crystal & symmetry & system & method & remark & result \\
\hline
HfTiZnIn & P4mm & (001) in-plane biaxial strain of +2.4% & r2SCAN & - & length of lattice vector a 3.060 Å; cell length c 7.905 Å; density 9.120 g/cm^3; mean nearest-neighbour distance 2.845 Å; shortest Ti–neighbor distance in the first coordination shell 2.763 Å; distance from Ti to its farthest first-shell neighbor 3.060 Å \\
YTi2N3 & I4/mmm & at 1.5 GPa & r2SCAN & - & length of lattice vector a 3.184 Å; cell length c 13.27 Å; density 5.598 g/cm^3; mean nearest-neighbour distance 2.083 Å; shortest Y–neighbor distance in the first coordination shell 2.251 Å; distance from Y to its farthest first-shell neighbor 2.342 Å \\
LaPdSi & I4₁md & under uniaxial strain of +0.75% in the [110] direction & r2SCAN & - & length of lattice vector a 4.292 Å; cell length c 14.64 Å; density 6.733 g/cm^3; mean nearest-neighbour distance 2.708 Å; shortest La–neighbor distance in the first coordination shell 3.209 Å; distance from La to its farthest first-shell neighbor 3.306 Å \\
WCrO₄ & Immm & - & PBEsol & doubtful: the cell's symmetry or starting geometry may have kept it from a lower structure & length of lattice vector a 5.644 Å \\